DFT results

| formula | system | functional | remark | core-level C 1s binding-energy shift (relative to C bonded to 3 H and Al in gaseous Al2Me6) [eV] | initial-state part of the C 1s shift (relative to C bonded to 3 H and Al in gaseous Al2Me6) [eV] | final-state (screening) part of the C 1s shift (relative to C bonded to 3 H and Al in gaseous Al2Me6) [eV] |
|---|---|---|---|---|---|---|
| (0001)-oriented α-Al2O3 with its surface hydroxylated to 15.3 bridging OH per nm² | C atom (bonded to 3 H and Al; C-Al 1.98 Å; one of 2 alike) of intact adsorbed Al2Me6, coverage 0.73 per nm² | r²SCAN ΔSCF on r²SCAN+rVV10 geometries | not checked against measurements; partly dissociated, with a bond stretched by over 18% | -1.56 | -0.72 | -0.84 |